1. Na2BiInI6 (space group R3): r2SCAN+rVV10 mean Bader basin volume (Na) 10.2 Å³, mean Bader basin volume (Bi) 24.9 Å³, mean Bader basin volume (In) 30.9 Å³, mean Bader basin volume (I) 53.5 Å³
2. MnCuAu5 (space group P4/mmm): DFT (r2SCAN) volume 17 Å³ per atom
3. Na4PuMo4O16 (space group I41/a): DFT (r2SCAN) sizes of spin moments (with spin-orbit coupling, Pu) 3.42 μB
4. RbPtUTe3 (space group Cmcm): hybrid DFT (HSE06) theoretical band gap 0.0 eV